{"compound": "InGaZnO4 (amorphous, low density, 5.24 g/cm³)", "system": "O atom (neighbours Ga at 1.83 Å (which has 4 O), In at 1.99 Å (4 O), Zn at 2.04 Å (4 O); 2.85 Å from the defect) at an O vacancy (charge 0; the missing O was bonded to 2 In and 1 Zn; nearest metals In at 1.8 Å, Zn at 2.1 Å, In at 2.5 Å, Ga at 3.1 Å and Ga at 3.6 Å)", "method": "r²SCAN with a full core hole", "remark": "such values missed their lab check; a learned potential made the glass", "oxygen K-edge absorption threshold shift ΔE relative to the same atom in the absence of the defect [eV]": -0.70, "O K-edge absorption centroid shift relative to the same atom without the defect [eV]": -0.02}